Computed values

With MACE-MPA-0 (machine-learned potential), we obtain for Ta3Hf2C5 (Cm) an isotropic shear modulus μ (Hill approximation) of 49.66 GPa, an E_Hill of 139.3 GPa, a maximum zone-centre phonon frequency ω_max of the modelled cell of 574.1 cm-1, a Hill-averaged Poisson ratio of 0.402, a polycrystalline P-wave velocity of 4.842 km/s and a transverse elastic wave velocity in the polycrystal of 1.957 km/s.

With SevenNet-0 (machine-learned potential), we obtain for LiNaI6O16 (P-4, tetragonal) an isotropic shear modulus μ (Hill approximation) of 6.54 GPa, an E_Hill of 17.68 GPa, an elastic stiffness constant C11 of 25.51 GPa, an elastic stiffness constant C12 of 20.58 GPa, an elastic stiffness constant C13 of 12.53 GPa and an elastic stiffness constant C33 of 35.75 GPa.